Calculations on trigonal In$_{2}$GaAl$_{3}$N$_{6}$ in No. 157 with PBE yield a lattice constant a of 5.690 Å, a c lattice constant of 5.359 Å, a calculated density of 5.132 g/cm³, an average nearest-neighbor distance of 1.952 Å, a shortest N–neighbor distance in the first coordination shell of 1.888 Å and a distance from N to its farthest first-shell neighbor of 2.193 Å.